First-principles data

[DFT (r2SCAN)] Ta-W compound TaW7 in Im-3m, (110) facet: adsorption energy of whole H2 in r2SCAN = -0.44 eV
[DFT (r2SCAN)] RaAgAuGeS4 in C2: energy of formation = -0.89 eV/atom
[DFT-PBEsol] tantalum nickel telluride (TaNi2Te3) in P2_1/m: net moment = 0.00 μB/atom
[DFT (r2SCAN)] Y6Cu16Al7 in Fm-3m: energy of formation = -0.40 eV/atom